First-principles data

formula  symmetry  case  method  result
Ba2GaSn3  P3m1  -  DFT-r2SCAN  incompressibility 38 GPa
TbPt2Sn  P63/mmc  -  r2SCAN with the coupling to phonons  r2SCAN Sommerfeld coefficient 5.44 mJ/(mol K²)
CoGe2  Cmce  (111) surface, no spin  DFT-r2SCAN  E_surf 1.19 J/m^2
As16S17 (10-1) surface  P1  -  r2SCAN+rVV10  E_surf 0.16 J/m^2
Y4N3  R-3m  -  isotropic Eliashberg theory in r2SCAN  Tc from the isotropic Eliashberg equations using r2SCAN with any SOC correction applied 0.0 K
CaSb4O9  P2/c  -  DFT-HSE06  lattice thermal conductivity along the a axis at 300 K from the Boltzmann transport equation with HSE06 1.92 W/mK; κph,b (300 K, HSE06 BTE) 1.58 W/mK; component of the lattice thermal conductivity tensor along c at 300 K (DFT-HSE06, BTE) 2.90 W/mK; phonon MFP at 50% of cumulative κL at 300 K from the HSE06 Boltzmann transport equation 22.6 nm; orientation-averaged phonon thermal conductivity at 300 K excluding phonon-isotope scattering (BTE with the HSE06 hybrid functional) 2.14 W/mK; 4ph share of the total scattering rate of heat-carrying phonons at 300 K (HSE06 phonon BTE) 11.1 %
Ca3WO6  R-3  -  DFT-r2SCAN  incompressibility 119 GPa
CdCr4Se8  F-43m  -  DFT-r2SCAN  E_f -0.73 eV/atom
SnAs  Pm-3m  -  r2SCAN, with independent particles  film extinction coefficient at 193 nm 2.32; n (film, λ = 193 nm) 0.66; thickness for OD 3 at 193 nm 50 nm
RbMgNiF6  Imma  -  r2SCAN+U  incompressibility 58 GPa
Cd2SnSiP4  I-4  -  DFT-r2SCAN  λ (r2SCAN, 0.05 holes/atom) 0.34; logarithmic average phonon frequency ω_log at 0.05 holes per atom in r2SCAN 18.4 meV; anisotropic Tc at a doping of 0.05 holes per atom (r2SCAN) 0.3 K; r2SCAN superconducting transition temperature at a doping of 0.05 holes per atom 0.2 K
Rh2TaGa  I4/mmm  (110) surface  DFT-r2SCAN  work function Φ 4.32 eV
MgCd2ZnSe4  I-42m  -  r2SCAN+rVV10  volumetric mass density 4.99 g/cm^3; formation energy ΔEcp relative to the most competing phases 16 meV atom⁻¹; cohesive energy 3.04 eV/atom
MgCd2Te3  Imm2  (010) surface  r2SCAN+rVV10  VBM depth below vacuum 5.84 eV
ScZrN2 (110) surface  P4/mmm  -  DFT-r2SCAN  work function Φ 2.04 eV
CsSbS2  P21/c  -  r2SCAN, of the electrons alone, at long wavelengths  refractive index (RI) 2.214; optical birefringence 0.402